DFT results

| Compound | Case | Functional | Remark | Result |
|---|---|---|---|---|
| O-vacancy defect near the interface between SiO₂ and GaN(11̄00) | 3.5 Å deep in the a-SiO₂ layer measured from interface 2, bonded to 2 Si | TASK | one site in one model; a metastable level in HSE06; the same calculation in HSE06 missed its lab check | thermodynamic charge-state transition energy (+2/+1) from the valence band top of GaN 2.14 eV; thermodynamic charge-state transition energy (+1/0) from the valence band top of GaN 0.80 eV |
| interstitial H near the Al₂O₃/GaN(0001) interface | Ga-face (0001) GaN/amorphous Al₂O₃ interface 1, 0.6 Å on the a-Al₂O₃ side, bonded to 1 O in charge state +1, to 1 Al in charge state -1 | r²SCAN | one site in one model; one charge is only metastable; its depth differs with its charge; the same calculation in HSE06 missed its lab check | thermodynamic charge-state transition energy (+1/0) from the valence band top of GaN 4.11 eV; thermodynamic charge-state transition energy (+1/-1) from the valence band top of GaN 2.37 eV |